First-principles data

- AlAs, (111) plane strained biaxially by -1%: DD-r2SCANH theoretical direct gap E_g,dir 3.219 eV; vs expt.: unstrained AlAs (zinc blende, F-43m): smallest direct gap = 3.03 eV (300 K)
- rhombohedral Sn₈S₃Se₄Te (R3m): DFT (r2SCAN) lowest q = 0 optical phonon frequency ν_opt (minus sign if imaginary) 21.11 cm⁻¹
- CaLaPdAu (F-43m): r2SCAN-L E_form -0.77 eV/atom
- monoclinic Ag₂In₂TeSe₃ (C2): DFT (r2SCAN) cell volume per atom 29.5 Å^3/atom